{"formula": "SiC3", "sg": "P-4m2, no. 115", "xc": "PBEsol", "a [Å]": 2.782, "c lattice constant [Å]": 4.097, "ρ [g/cc]": 3.357, "nearest-neighbor distance averaged over all atoms [Å]": 1.685, "distance from carbon to the closest atom in its first coordination shell [Å]": 1.637, "maximum distance from C to its first-shell neighbors [Å]": 1.828}
{"formula": "rutile copper(II) fluoride", "sg": "P42/mnm, no. 136", "experiment": "CuF2 (P21/c): density 4.85 g/cm³", "xc": "PBEsol", "a [Å]": 4.662, "c lattice constant [Å]": 3.091, "ρ [g/cc]": 5.020, "nearest-neighbor distance averaged over all atoms [Å]": 2.009, "distance from fluorine to the closest atom in its first coordination shell [Å]": 2.009, "maximum distance from F to its first-shell neighbors [Å]": 2.012}
{"formula": "WReP4", "sg": "Cm, no. 8", "xc": "PBE", "a [Å]": 11.15, "b-axis lattice constant [Å]": 3.145, "c lattice constant [Å]": 5.036, "ρ [g/cc]": 9.291, "nearest-neighbor distance averaged over all atoms [Å]": 2.274, "conventional unit cell angle β [degrees]": 90.69}
{"formula": "CdTiCl6", "case": "2D slab", "xc": "PBEsol", "a [Å]": 6.390, "nearest-neighbor distance averaged over all atoms [Å]": 2.378, "thickness between the outermost atoms [Å]": 2.776, "distance from cadmium to the closest atom in its first coordination shell [Å]": 2.602, "maximum distance from Cd to its first-shell neighbors [Å]": 2.602}